Computed values

formula & symmetry & functional & remark & enthalpy of formation [eV atom⁻¹] \\
\hline
Ba6Mn2N6O & R-3 & r²SCAN & - & -1.10 \\
SrIrIn & Pnma, #62 & MACE-MPA-0 (machine-learned potential) & - & -0.37 \\
ZrPo & P6$_3$/mmc, #194 & WC & - & -0.24 \\
TaIr3 & Pmmn & GGA-PBEsol & - & -0.58 \\
HfTaSeTe$_3$ & Pm, #6 & r²SCAN+rVV10 & - & -0.79 \\
HfZrTi2Pd4Cu4Zn4 & I-42m & r²SCAN & - & -0.40 \\
LiMgIr$_8$Zn$_2$Ga$_4$ & I4/mmm, #139 & r²SCAN & - & -0.43 \\
CoPtNi2Cu4 & I4mm & MS-B86bl & doubtful: it includes the strain energy of another functional's geometry & 0.02 \\
LiMgPtBi & F-43m & LAK & - & -0.39 \\
Co$_3$CuNi$_4$ & P4/mmm, #123 & mBEEF & doubtful: it includes the strain energy of another functional's geometry & -0.01 \\
Cd$_5$S$_3$Se$_2$ & Cm, #8 & GGA-PBEsol & - & -0.59 \\
RuCo$_2$CuAl$_4$ & I4/mmm, #139 & r²SCAN & - & -0.55 \\
WRuCu & I4mm, #107 & AM05 & - & 0.19 \\
Ca$_2$Au$_3$As$_4$ & P4mm, #99 & mBEEF & - & -0.55 \\
VSnNbS$_6$ & Cm, #8 & MS-B86bl & doubtful: it includes the strain energy of another functional's geometry & -0.55 \\
Lu$_2$ScCuO$_6$ & P$\bar{1}$, #2 & r²SCAN & - & -3.08 \\